DFT results

Ni4Cu5In3 (P3m1) by MACE-MPA-0 (machine-learned potential) (remark: without LO-TO splitting) => highest-frequency Γ mode without LO–TO splitting 205 cm⁻¹
Cd₂BeS₂Se (Imm2) by PBEsol => B0 66 GPa
LaVO3 (Imma) by r²SCAN (remark: doubtful: the gap is so narrow that the bands may be crossed or inverted) => calculated band gap 0.13 eV [measured: LaVO3 (Pnma): optical gap = 1.0 eV (indirect absorption edge, approximate)]
Mg₂Al₂Se₃Te₂ (P3̄m1) by DD-r2SCANH => calculated lowest direct band-gap energy E_dir 3.442 eV
Ca₃Y₃As₂PS₃ (Cm) by r²SCAN => reciprocal of the direction-averaged inverse hole effective mass 0.432 m_0
Pd₂CuSn (P4/mmm), under 6 GPa pressure by PBEsol => lowest ω_opt(Γ) (< 0 if imaginary) 112.0 cm⁻¹
CsGdO₂ (P6₃/mmc), (0001)-plane biaxial strain: +3% by PBEsol => largest atomic spin magnetic moment 6.772 μ_B, ΔE vs. the undeformed cell 20.47 meV atom⁻¹, avg. in-plane stress (+ = tension) 5.816 GPa
SnTe₂ (R3̄m) by vdW-DF-cx => B0 47 GPa